Calculated properties

r2SCAN+rVV10 gives the 180° domain wall on the (21-30) plane in wurtzite SiC (IDB* model, kink interval 2½ cells, step mechanism: kink motion) (remark: this method missed its lab check) a normal expansion at the domain wall, δ_⊥ of 3 pm.
r2SCAN+rVV10 predicts that the 180° domain wall on the (11-20) plane in wurtzite AlN (armchair 180° wall, a-lattice strained biaxially by +2%, ⊥ P_s) (remark: this method missed its lab check) has a normal expansion at the domain wall, δ_⊥ of 4 pm.
r2SCAN+rVV10 gives the 180° domain wall on (21-30) in wurtzite InN (an IDB* with a kink every 2½ cells, whose step moves those kinks, at -4% biaxial strain across the polar axis) (remark: this method missed its lab check; one structure has almost no gap) a normal expansion at the domain wall, δ_⊥ of 7 pm.
r2SCAN+rVV10 predicts that the 180° domain wall on the (11-20) plane in wurtzite GaN (armchair 180° wall, a-lattice strained biaxially by +3%, ⊥ P_s) (remark: this method missed its lab check) has a normal expansion at the domain wall, δ_⊥ of 6 pm.
r2SCAN+rVV10 gives the 180° domain wall on the (11-20) plane in wurtzite ZnO (armchair 180° wall, a-lattice strained biaxially by -4%, ⊥ P_s) (remark: this method missed its lab check) a normal expansion at the domain wall, δ_⊥ of 10 pm.